Compound	Symmetry	Theory	Result
AlBO2F2	Pnma	PBE0	E_form -2.97 eV atom⁻¹
CsFe2O3Cl	R3m	PBE	largest atom-resolved magnetic moment 3.54 μB; saturation magnetisation μ_0M_s 0.61 T
BeHBO3	P2_1, No. 4	HSE06	computed E_gap 8.71 eV
La2PdPtBi2	P3m1, No. 156	HSE06 with spin-orbit coupling	computed E_gap 0.00 eV